* a-InGaZnO<sub>4</sub> (low density, 5.53 g/cc), Ga atom (bonded to 4 O; 3.55 Å from the defect) at interstitial H (charge -1; as H on metal; nearest metals In at 1.8 Å, In at 2.1 Å, Zn at 2.9 Å, In at 3.4 Å and In at 3.5 Å): HSE06 on r2SCAN geometries (remark: such values missed their lab check; a learned potential made the glass; usually not the lowest form at this charge) ⁷¹Ga quadrupolar coupling constant C_Q -9.4 MHz